Simulation summary

LiCu2BiS4 (I-42m) / MS1 / electronic density of states near the Fermi level (within about 0.2 eV): 0.385 states/eV per atom
Al₄CoRu₂ (R3̄m), uniaxially strained by +2% along [112̄0], zero transverse strain / SOGGA / electronic density of states near the Fermi level (within about 0.2 eV): 0.524 states/eV per atom / ΔE vs. the undeformed cell: 4.608 meV per atom / uniaxial stress (+ tensile, − compressive): 5.367 GPa
Cu₂RhMo (P4/mmm) / DFT (LDA) / electronic density of states near the Fermi level (within about 0.2 eV): 1.216 states/eV per atom / average Fermi velocity: 2.936 10⁵ m/s
CaZnGa3 (I-4m2) / r2SCAN+SOC / electronic density of states near the Fermi level (within about 0.2 eV): 0.193 states/eV per atom
Sn₂Ru (I4/mcm) / optB88-vdW / electronic density of states near the Fermi level (within about 0.2 eV): 0.655 states/eV per atom
TaB4 (P63/mmc) / sX-LDA / electronic density of states near the Fermi level (within about 0.2 eV): 0.209 states/eV per atom
Ni₅Pt (P6̄m2), biaxially strained by +0.75% in the (0001) plane / DFT-HSE06 / electronic density of states near the Fermi level (within about 0.2 eV): 0.255 states/eV per atom / spin polarization near E_F: 0.87 % / maximum spin magnetic moment on a single atom: 1.329 Bohr magnetons
In₂Cu₅Au (I4/mmm) / DFT-HSE06 / electronic density of states near the Fermi level (within about 0.2 eV): 0.229 states/eV per atom
orthorhombic platinum silicide / optB86b-vdW / electronic density of states near the Fermi level (within about 0.2 eV): 0.235 states/eV per atom
AgRhMg₄ (P4/mmm), P = 4.5 GPa / DFT-r2SCAN / electronic density of states near the Fermi level (within about 0.2 eV): 0.265 states/eV per atom
V6RhGa (Pm-3) / DFT-PBEsol / electronic density of states near the Fermi level (within about 0.2 eV): 1.101 states/eV per atom / G_Hill: 96.52 GPa / Young's modulus E in the Hill approximation: 251.3 GPa / elastic modulus C11: 367.7 GPa / elastic modulus C12: 133.1 GPa / elastic modulus C44: 84.72 GPa
Pd₅ScS (P4/mmm) / HSE03+SOC (remark: doubtful: the average over energy may be far from the value at the Fermi level itself, and can even change the other way) / electronic density of states near the Fermi level (within about 0.2 eV): 0.385 states/eV per atom
Zn₃CuRh₂ (Cmmm), keeping the Rh₂AgZn₃ lattice / revTPSS / electronic density of states near the Fermi level (within about 0.2 eV): 0.190 states/eV per atom
InMn (P6/mmm) / PBEsol+SOC / electronic density of states near the Fermi level (within about 0.2 eV): 1.208 states/eV per atom / maximum spin magnetic moment on a single atom: 3.205 Bohr magnetons / maximum on-site orbital magnetic moment (absolute value): 0.009 Bohr magnetons
AgPdLu₂ (P4/mmm), ε_[110] = +1%, uniaxial / DFT (LDA) (remark: doubtful) / electronic density of states near the Fermi level (within about 0.2 eV): 0.580 states/eV per atom / average Fermi velocity: 6.460 10⁵ m/s
InZrLu₂O (P4/mmm) / DFT-PBEsol / electronic density of states near the Fermi level (within about 0.2 eV): 0.682 states/eV per atom / G_Hill: 40.29 GPa / Young's modulus E in the Hill approximation: 107.7 GPa / elastic modulus C11: 172.8 GPa / elastic modulus C12: 71.11 GPa / elastic modulus C13: 90.25 GPa